Simulation summary

* tetragonal Sr₂MnS₂F₂ (P4̄m2), Fe atom occupying a Mn lattice site, 1/4 substitution: GW (G0W0 from r2SCAN) calculated widest gap near the Fermi level 1.856 eV, calculated gap between filled and empty levels 1.783 eV
* cubic Hf₂MnRh(110) slab (Fm3̄m), 6.7 Å thick: HSE magnetic moment 0.46 μB per atom
* hexagonal ScAuAl (P6̄2c), Zn atom occupying an Au lattice site (next to 6 Al and 3 Sc), 1/12 substitution: GGA-PBEsol density of states within about 0.4 eV of the Fermi level 0.426 states/eV per atom
* monoclinic MgSc₅N₆(010) slab (C2/m), 4.7 Å thick: GGA-PBEsol density of states within about 0.2 eV of the Fermi level 0.514 states/eV per atom